trigonal CaYLi$_2$Sn$_2$ (P-3m1); HSE12s; calculated band gap E$_g$: 0.00 eV
tetragonal TaPtNi$_2$ (P4/mmm); AM05; calculated band gap E$_g$: 0.00 eV